Calculated properties

At the DFT (r2SCAN) level, Au₃Cu in #139 (biaxially strained by +2.4% in the (100) plane, cell otherwise fixed) shows a lowest optical phonon frequency at Γ (imaginary shown as negative) of 57.35 cm^-1.

At the PET-OMat-S (machine-learned potential) level, Pt₆CuSb in #225 shows a lowest optical phonon frequency at Γ (imaginary shown as negative) of 16.54 cm^-1.

At the PET-MAD-S 1.6 (machine-learned potential) level, PbMg₂S₂Se in #36 shows a lowest optical phonon frequency at Γ (imaginary shown as negative) of 46.45 cm^-1.

At the hybrid DFT (HSE06) level, ZnAgAsO₄ in #63 shows a lowest optical phonon frequency at Γ (imaginary shown as negative) of -62.61 cm^-1.

At the r2SCAN+rVV10 level, Ti₃Se₃S₂Te in #1 shows a lowest optical phonon frequency at Γ (imaginary shown as negative) of 95.43 cm^-1.

At the DFT-PBEsol level, InAl₃P₃As in #38 (0.5 GPa) shows a lowest optical phonon frequency at Γ (imaginary shown as negative) of 52.21 cm^-1, an orientation-averaged phonon thermal conductivity at 300 K of 24.19 W m⁻¹ K⁻¹ and a direction-averaged lattice contribution to the thermal conductivity at 300 K with every element isotopically pure of 24.22 W m⁻¹ K⁻¹.

According to HISS, YNi₄Sn in #65 has a lowest optical phonon frequency at Γ (imaginary shown as negative) of 77.66 cm^-1.

According to MACE-MPA-0 (machine-learned potential), Mg₃TaN₃ in #63 has a lowest optical phonon frequency at Γ (imaginary shown as negative) of 50.40 cm^-1.

According to hybrid DFT (HSE06), VMoC₂ in #160 has a lowest optical phonon frequency at Γ (imaginary shown as negative) of 222.5 cm^-1.

At the MACE-MPA-0+D3(BJ) (machine-learned potential) level, Ba2C3 in Pnnm (remark: doubtful: it relaxed to a cell whose proportions differ from the given one's by over 8%) shows a lowest optical phonon frequency at Γ (imaginary shown as negative) of 63.62 cm^-1.

According to DFT-PBEsol, Na₂MgHgF₆ in #146 ([11̄00] axis strained uniaxially by +1%) has a lowest optical phonon frequency at Γ (imaginary shown as negative) of 102.8 cm^-1, a ⟨ε∞⟩ of 2.356 and a static refractive index n(0) averaged over directions of 1.535.

At the rVV10 level, SnGeSe4 in C2/m (-0.75% biaxial strain in the (100) plane) shows a lowest optical phonon frequency at Γ (imaginary shown as negative) of 54.22 cm^-1.